First-principles data

Task: estimate the rev-vdW-DF2//r2SCAN+rVV10 result for a neutral In atom on Al's site in clean (110) surface of AlAs (1.36 nm² cell) (remark: r2SCAN+rVV10 missed its lab check).
Answer: ΔE_seg from layer 6 to the surface layer, negative when the atom prefers the surface layer -0.39 eV, E_seg (layer 6 → layer 2), negative if favorable -0.08 eV, segregation energy, 6th atomic layer → 3rd atomic layer (negative = favourable) -0.03 eV and E(layer 4) − E(layer 6) 0.00 eV

Q: What does rev-vdW-DF2//r2SCAN+rVV10 give for a neutral Sn atom on Al's site in clean (10-10) surface of AlN (1.23 nm² cell) (remark: r2SCAN+rVV10 missed its lab check; the reference's carrier lies at the surface, so it depends on that one's depth)?
A: The ΔE_seg from layer 6 to the surface layer, negative when the atom prefers the surface layer is -2.76 eV, the E_seg (layer 6 → layer 2), negative if favorable is -0.95 eV, the segregation energy, 6th atomic layer → 3rd atomic layer (negative = favourable) is -0.47 eV and the E(layer 4) − E(layer 6) is -0.37 eV.

Q: What does r2SCAN+rVV10 give for a neutral Te atom on As's site in clean (110) surface of InAs (1.57 nm² cell) (remark: this method missed its lab check; may include the trapping of the dopant's carrier)?
A: The ΔE_seg from layer 6 to the surface layer, negative when the atom prefers the surface layer is -0.83 eV, the E_seg (layer 6 → layer 2), negative if favorable is -0.25 eV, the segregation energy, 6th atomic layer → 3rd atomic layer (negative = favourable) is -0.15 eV and the E(layer 4) − E(layer 6) is 0.01 eV.

Task: estimate the r2SCAN+rVV10 result for a neutral Al atom on Ga's site in clean GaAs(110) surface under +3.0% in-plane strain (1.44 nm² cell) (remark: this method missed its lab check).
Answer: ΔE_seg from layer 6 to the surface layer, negative when the atom prefers the surface layer 0.21 eV, E_seg (layer 6 → layer 2), negative if favorable -0.03 eV, segregation energy, 6th atomic layer → 3rd atomic layer (negative = favourable) 0.01 eV and E(layer 4) − E(layer 6) 0.00 eV

Q: What does rev-vdW-DF2//r2SCAN+rVV10 give for a neutral O atom on P's site in clean (110) surface of InP (1.47 nm² cell) (remark: r2SCAN+rVV10 missed its lab check)?
A: The ΔE_seg from layer 6 to the surface layer, negative when the atom prefers the surface layer is -0.59 eV, the E_seg (layer 6 → layer 2), negative if favorable is -0.19 eV, the segregation energy, 6th atomic layer → 3rd atomic layer (negative = favourable) is 0.05 eV and the E(layer 4) − E(layer 6) is -0.04 eV.

Task: estimate the HSE06-D3(BJ)//r2SCAN+rVV10 result for a neutral Sn atom on In's site in clean (110) surface of InSb (1.80 nm² cell) (remark: r2SCAN+rVV10 missed its lab check).
Answer: ΔE_seg from layer 6 to the surface layer, negative when the atom prefers the surface layer -0.64 eV, E_seg (layer 6 → layer 2), negative if favorable -0.15 eV, segregation energy, 6th atomic layer → 3rd atomic layer (negative = favourable) -0.09 eV and E(layer 4) − E(layer 6) -0.01 eV